Computed values

Within DFT (PBEsol), a (010) film of CaMgO2 (about 9 Å thick, with Zn for the outermost Mg) is found to have a mean distance to the nearest neighbour of 2.185 Å, a height between the outermost atoms of 6.996 Å and a distance from a replaced site to the nearest atom of the rest of the film of 2.131 Å. MgY2CrB (P4/mmm) was studied in MACE-MPA-0 (machine-learned potential), where its elastic constant C44 equals 32.94 GPa, its Poisson's ratio (Hill average) equals 0.279, its longitudinal speed of sound in a polycrystal equals 4.888 km/s, its transverse speed of sound in a polycrystal equals 2.708 km/s and its elastic Debye temperature equals 323.1 K. The neutral Ga self-interstitial (Ga_i) in Pd6Ga8Al (R-3) (30-atom supercell) was studied in HSE06 hybrid DFT, where its density of states within about 0.4 eV of the Fermi level equals 0.215 states/eV per atom. The (100) surface of VGeSb (P4/nmm) (7.2 Å film) was studied in HSEsol, where its calculated band gap equals 0.00 eV. Within WC, CaCu4Zn4 (I4/m) is found to have a density of states within about 0.2 eV of the Fermi level of 0.370 states/eV per atom. A (10-10)-oriented surface of Mg2Ni3In (P63/mmc) (t_film = 8.8 Å) was studied in r2SCAN meta-GGA, where its surface energy equals 1.52 J/m². Within PBEsol+D3(BJ), a Ca-on-Sr substitution (Ca_Sr) (site 2 of 2) in Sr2CuSi (R3m) (sublattice concentration 1/26) is found to have a density of states within about 0.4 eV of the Fermi level of 0.683 states/eV per atom. As substituting for Se (next to 1 V and 2 Zr) in ZrVSe4 (P2/m) (12.5% As) was studied in DFT-LDA, where its density of states within about 0.4 eV of the Fermi level equals 0.542 states/eV per atom, its spin polarisation near the Fermi level equals 39.65 %, its net spin moment of the cell equals 1.071 μB and its largest spin moment on one atom equals 1.319 μB.